Computed values

the scandium aluminum selenide ScAlSe₃ (Cmc2₁, #36) was studied in r2SCAN, of the electrons alone, at long wavelengths, where its birefringence Δn equals 0.347 and its optical index n equals 2.532.
Within r2SCAN, of the electrons alone, RbK2F7 (C2/m) is found to have a birefringence Δn of 0.655 and an optical index n of 1.629.